Simulation summary

CaO$_7$Si$_2$Th (C2, #5) was studied in r2SCAN, where its mean Bader charge (Ca) equals 1.64 e, its mean Bader charge (Th) equals 2.85 e, its mean Bader charge (Si) equals 3.33 e and its mean Bader charge (O) equals -1.59 e.
CLaMgY$_2$ (P4/mmm, #123) was studied in r2SCAN, where its mean Bader charge (La) equals 1.03 e, its mean Bader charge (Y) equals 1.35 e, its mean Bader charge (Mg) equals -1.40 e and its mean Bader charge (C) equals -2.34 e.
Ag$_2$Nb$_3$S$_6$Te (Amm2, #38) was studied in r2SCAN, where its mean Bader charge (Ag) equals 0.37 e, its mean Bader charge (Nb) equals 1.58 e, its mean Bader charge (Te) equals 0.13 e and its mean Bader charge (S) equals -0.94 e.
BaNa$_2$Si$_4$ (Ima2, #46) was studied in r2SCAN, where its mean Bader charge (Na) equals 0.82 e, its mean Bader charge (Ba) equals 1.32 e and its mean Bader charge (Si) equals -0.74 e.